First-principles data

α-cristobalite SiO2(101) slab bearing 4.9 single silanols (≡Si-OH) per square nanometer of surface, band of the O-H stretch of weakly hydrogen-bonded OH bonded to Si (the 2nd highest in wavenumber of 3 such; one mode per cell) at the reacting site after the step Zr-O-H* + HfCl4 → Zr-O-HfCl3* + HCl (earlier: ZrCl4 binds at O-H and loses Cl as HCl, then H2O replaces the grafted group's Cl with OH, releasing HCl (three times)), A_cell = 1.6 nm²; r2SCAN+rVV10 (remark: such values missed their lab check in r2SCAN+rVV10; the product may have lower forms); harmonic wavenumber: 3694 cm⁻¹; harmonic wavenumber after deuteration (H → D): 2690 cm⁻¹
rock-salt MgO, B_Mg-B_Mg pair, charge -1, C2v symmetry, local vibrational mode: the highest of 5, shared by the defect's B and B; r²SCAN (remark: its lab check passed, but had no case like this); harmonic wavenumber: 1429 cm⁻¹; harmonic LVM frequency with the defect's B pair as ¹⁰B–¹⁰B instead of ¹¹B–¹¹B: 1494 cm⁻¹
monoclinic ZrO2 (space group P21/c, no. 14), point defect Be_Zr, charge -2, C1 symmetry, local vibrational mode: the highest of 2; PBEsol at r2SCAN's lattice (remark: its lab check passed, but had no case like this); harmonic wavenumber: 989 cm⁻¹
clean Mo(110) surface, band of the skeletal bend at CH bonded to two C and three Mo (the 2nd highest in wavenumber of 5 such; 2 modes per cell) at the reacting site after the step Pt(MeCp)Me3 → Pt(MeCp)Me2* + Me*, A_cell = 1.1 nm²; r2SCAN+rVV10 (remark: such values missed their lab check in r2SCAN+rVV10; other bonds also changed, which the equation doesn't show; the product may have lower forms); intensity-weighted centroid of the harmonic frequencies: 558 cm⁻¹; harmonic wavenumber after deuteration (H → D): 494 cm⁻¹
bare Ir(111), band of the Ir-H stretch of IrH bonded to 9 Ir and Si (one mode per cell) at the reacting site after the step SiH2Cl* → SiH2* + Cl* (earlier: SiH2Cl2 dissociates at its bond to Cl), 1.0 nm² cell; r2SCAN+rVV10 (remark: such values missed their lab check in r2SCAN+rVV10; one H had left the Si atom beforehand, which the equation doesn't show; the product may have lower forms); harmonic wavenumber: 2156 cm⁻¹; anharmonic vibrational frequency in the Morse approximation: 2075 cm⁻¹; harmonic wavenumber after deuteration (H → D): 1528 cm⁻¹
amorphous HfO2 surface with 6.7 OH groups per nm², gain peak (mostly the antisymmetric deformation of CH3 bonded to Si) in the infrared difference spectrum (after less before, reacting groups only, field normal to the surface, 20 cm-1 line width) of the step O-H* + SiMe3(NMe2) → O-SiMe3* + HNMe2, A_cell = 1.2 nm²; r2SCAN+rVV10 (remark: such values missed their lab check in r2SCAN+rVV10; one small patch, and a learned potential made the glass; the product may have lower forms); harmonic wavenumber: 1460 cm⁻¹
clean Ge(100)-p(2×2) with buckled dimers, band of the Hf-N stretch of N bonded to two C, Ge and Hf (mixed with the skeletal bend at N bonded to two C, Ge and Hf; skeletal bend at Ge bonded to three Ge and N; one mode per cell) at the reacting site after the step Hf(NMe2)4 → Hf(NMe2)3* + NMe2*, A_cell = 1.3 nm²; rev-vdW-DF2 (remark: the product may have lower forms); harmonic wavenumber: 474 cm⁻¹
(0001) face of beta-Si3N4 carrying 6.0 NH2 sites and 6.0 NH sites per nm², gain peak (mostly the scissor of NH2 bonded to Si) in the infrared difference spectrum (after less before, reacting groups only, field normal to the surface, 20 cm-1 line width) of the step N-H* + HfCl4 → N-HfCl3* + HCl, A_cell = 1.5 nm²; r2SCAN+rVV10 (remark: such values missed their lab check in r2SCAN+rVV10; the product may have lower forms); harmonic wavenumber: 1559 cm⁻¹